{"compound": "polar orthorhombic hafnia-type ZrO2(100) with a Cu(001) overlayer", "method": "r²SCAN+rVV10 with HSE06 band edges", "φBn [eV]": 1.37, "measured": "Cu on ZrO2: Schottky barrier for electrons 3.25 eV (ALD film on (100) Si, internal photoemission)"}
{"compound": "CeO2(111) [Fm-3m] on top of TlErS2(0001) [R-3m]", "method": "r²SCAN+rVV10 with HSE06 band edges", "remark": "4f levels left out", "valence-band edge of CeO2 above that of TlErS2 [eV]": -2.77, "conduction-band edge of CeO2 above that of TlErS2 [eV]": -1.10}
{"compound": "Im-3m Fe(110) on Fd-3m Mg2GeO4(110)", "method": "r²SCAN+rVV10 with HSE06 band edges", "remark": "this method failed a lab check: a barrier's change between two metals on one substrate", "φBn [eV]": 1.46, "φBp [eV]": 3.79}
{"compound": "Al2HgMg4Te8", "space_group": "I-4m2", "system": "carriers: electrons", "method": "HSE06 with spin-orbit coupling where it matters, over all directions", "electron effective mass m* [mₑ]": 0.17}
{"compound": "Cu(100) [Fm-3m]/Mo2C(111) [Pbcn] interface", "method": "r²SCAN+rVV10", "work of separation W_sep [J/m2]": 3.66, "shortest interfacial contact distance [angstrom]": 2.06, "contact potential [eV]": 0.529}
{"compound": "BL AgGaP2Se6", "method": "r²SCAN+rVV10", "normal stiffness [GPa/nm]": 45.3, "interlayer shear stiffness [GPa/nm]": 13.4, "vdW gap between facing atomic planes [angstrom]": 3.29}
{"compound": "Cmcm NiB(010) on P42/mnm GeO2(100), fit 2", "method": "r²SCAN+rVV10 with HSE06 band edges", "remark": "this method failed a lab check: a barrier's change between two metals on one substrate", "φBn [eV]": -0.202, "φBp [eV]": 3.95}
{"compound": "InGaAs (In content 37.5%)/In0.375Al0.625As0.75P0.25 heterostructure, strained to In0.375Ga0.625As (001)", "method": "HSE06 + SOC", "conduction-band edge of In0.375Al0.625As0.75P0.25 above that of In0.375Ga0.625As [eV]": 0.761, "valence-band edge of In0.375Ga0.625As above that of In0.375Al0.625As0.75P0.25 [eV]": 0.380, "calculated band gap Eg of In0.375Ga0.625As [eV]": 0.743, "calculated band gap Eg of In0.375Al0.625As0.75P0.25 [eV]": 1.88}
{"compound": "ZnF2(101) [P42/mnm] on top of La4Ti3O12(01-12) [R-3], lattice match 2", "method": "r²SCAN+rVV10 with HSE06 band edges", "valence-band edge of ZnF2 above that of La4Ti3O12 [eV]": -1.45, "conduction-band edge of ZnF2 above that of La4Ti3O12 [eV]": 0.209}
{"compound": "FeRh(100) [Pm-3m]/HfN(100) [Fm-3m] interface", "method": "r²SCAN+rVV10", "work of separation W_sep [J/m2]": 3.54, "shortest interfacial contact distance [angstrom]": 2.21, "contact potential [eV]": 2.19}
{"compound": "P6/mmm ScB2(0001) on P63mc AlN(0001)A", "method": "r²SCAN+rVV10", "remark": "this method failed a lab check: work of separation", "work of separation W_sep [J/m2]": 3.98}
{"compound": "NiTe4Ti2", "space_group": "C2/m", "method": "DFT (r2SCAN)", "magnetic moment per atom [Bohr magnetons per atom]": 0.0}
{"compound": "InSb(110) [F-43m]/OsSi(110) [P213] interface", "method": "r²SCAN+rVV10", "work of separation W_sep [J/m2]": 2.00, "shortest interfacial contact distance [angstrom]": 2.73, "interface dipole (ID) [eV]": -1.39}
{"compound": "K2Se(110) [Fm-3m]/Sm2O2Se(01-11) [P-3m1] interface", "method": "r²SCAN+rVV10", "work of separation W_sep [J/m2]": 0.390, "shortest interfacial contact distance [angstrom]": 2.67, "interface dipole (ID) [eV]": -1.03}
{"compound": "Zr3Te(100) [I-4] on C(100) [Fd-3m]", "method": "r²SCAN+rVV10 with HSE06 band edges", "remark": "this method failed a lab check: a barrier's change between two metals on one substrate", "φBn [eV]": 3.99, "φBp [eV]": 1.32}
{"compound": "CaS(100) [Fm-3m]/ScAlN2(110) [Pmc21] [wurtzite (10-10)] interface", "method": "r²SCAN+rVV10", "work of separation W_sep [J/m2]": 0.918, "shortest interfacial contact distance [angstrom]": 2.43, "interface dipole (ID) [eV]": 0.186}
{"compound": "NaBr(100) [Fm-3m] on top of Sb2Se3(101) [Pnma], lattice match 2", "method": "r²SCAN+rVV10 with HSE06 band edges", "valence-band edge of NaBr above that of Sb2Se3 [eV]": -1.09, "conduction-band edge of NaBr above that of Sb2Se3 [eV]": 2.91}
{"compound": "Im-3m Mo(110) on P6/mmm TiB2(10-12)", "method": "r²SCAN+rVV10", "work of separation W_sep [J/m2]": 4.49, "shortest interfacial contact distance [angstrom]": 2.14, "contact potential [eV]": -0.440}
{"compound": "CaF2(110) [Fm-3m] on top of SrSb2O6(11-20) [P-31m]", "method": "r²SCAN+rVV10 with HSE06 band edges", "valence-band edge of CaF2 above that of SrSb2O6 [eV]": -1.89, "conduction-band edge of CaF2 above that of SrSb2O6 [eV]": 2.74}
{"compound": "GaSe(0001) [P-6m2] on top of ZnS(111)A [F-43m]", "method": "r²SCAN+rVV10 with HSE06 band edges", "valence-band edge of GaSe above that of ZnS [eV]": 1.43, "conduction-band edge of GaSe above that of ZnS [eV]": -0.198}
{"compound": "Ba3Be on amorphous HfSiO4", "method": "r²SCAN with HSE06 band edges", "remark": "a learned potential made the glass; doubtful", "φBp [eV]": 5.19}
{"compound": "Fm-3m Li2S(111) on Fm-3m LiF(100)", "method": "r²SCAN+rVV10 with HSE06 band edges", "valence-band edge of Li2S above that of LiF [eV]": 4.76, "conduction-band edge of Li2S above that of LiF [eV]": -2.77}
{"compound": "GaS(0001) [P63/mmc]/Te(10-10) [P3121] interface", "method": "r²SCAN+rVV10", "work of separation W_sep [J/m2]": 0.227, "shortest interfacial contact distance [angstrom]": 3.47, "interface dipole (ID) [eV]": -0.0233}
{"compound": "CuScO2(10-10) [P63/mmc] on top of HfS2(0001) [P-3m1]", "method": "r²SCAN+rVV10 with HSE06 band edges", "valence-band edge of CuScO2 above that of HfS2 [eV]": 0.598, "conduction-band edge of CuScO2 above that of HfS2 [eV]": 2.40}
{"compound": "Ga2O3(0001) [R-3c]/BN(0001) [P63/mmc] interface", "method": "r²SCAN+rVV10", "work of separation W_sep [J/m2]": 0.543, "shortest interfacial contact distance [angstrom]": 2.58, "interface dipole (ID) [eV]": 1.35}
{"compound": "CaO2H2(0001) [P-3m1]/BaPdS2(110) [Cmcm] interface", "method": "r²SCAN+rVV10", "work of separation W_sep [J/m2]": 0.526, "shortest interfacial contact distance [angstrom]": 2.02, "interface dipole (ID) [eV]": -1.20}
{"compound": "AgI(100) [F-43m] on top of Te2SO7(010) [Pmn21]", "method": "r²SCAN+rVV10 with HSE06 band edges", "valence-band edge of AgI above that of Te2SO7 [eV]": 2.89, "conduction-band edge of AgI above that of Te2SO7 [eV]": 0.336}
{"compound": "I4/m Ti5Se4(110) on I4/mmm CaO2(001)", "method": "r²SCAN+rVV10", "shortest interfacial contact distance [angstrom]": 1.67, "interface dipole (ID) [eV]": -0.524}
{"compound": "BTaO4 deposited on GaN", "method": "r²SCAN with hybrid band edges", "remark": "a learned potential made the glass", "valence-band offset ΔEv (hole barrier) [eV]": 1.66}
{"compound": "HfO2(110) [Pca21] on top of GeO2(10-11) [P3121], lattice match 2", "method": "r²SCAN+rVV10 with HSE06 band edges", "valence-band edge of HfO2 above that of GeO2 [eV]": 0.948, "conduction-band edge of HfO2 above that of GeO2 [eV]": 1.56}
{"compound": "Mg on Si(110)", "method": "r²SCAN with HSE06 band edges", "φBn [eV]": 0.478, "φBp [eV]": 0.641, "measured": "Mg on Si: Schottky barrier for electrons 0.4 eV (300 K, n-type, approximate), Schottky barrier for holes 0.56 eV (single crystal, (111) face, p-type, C-V)"}
{"compound": "Ru4Si3(001) [Pnma]/MgI2(0001) [P-3m1] interface", "method": "r²SCAN+rVV10", "shortest interfacial contact distance [angstrom]": 2.87, "interface dipole (ID) [eV]": 0.948}